Simulation summary

chalcopyrite LiInS2
functional: r2SCAN+rVV10
ΔEf: -1.12 eV/atom

RbGd2CuTe4 (Cmcm, #63)
functional: DFT-r2SCAN
K0: 37 GPa

Sc3P2 (Pnma, #62)
functional: DFT-PBEsol
density: 3.56 g/cm^3
energy above the convex hull of competing phases: 24 meV per atom
density of states at the Fermi level: 1.12 per eV per atom

DyPt2Si2 (I4/mmm), (103) surface
functional: DFT-r2SCAN
workfunction: 4.21 eV

Nd2MgZnAs2O2 (P-4m2, #115)
functional: AMSET (on r2SCAN's bands)
electron mobility (μe) of the cell's absorber: 63.7 cm² V⁻¹ s⁻¹
hole mobility μp in the solar cell: 27.3 cm² V⁻¹ s⁻¹

RuPS (P213), (100) surface
functional: r2SCAN+rVV10
workfunction: 4.78 eV

(221) ScWTc2 surface (Fm-3m, #225)
functional: DFT-r2SCAN
workfunction: 3.83 eV

Al2TeS2 (I41md, #109)
functional: DFT-r2SCAN
density: 3.17 g/cm^3
energy above the convex hull of competing phases: -18 meV per atom
cohesive energy of the solid: 4.11 eV/atom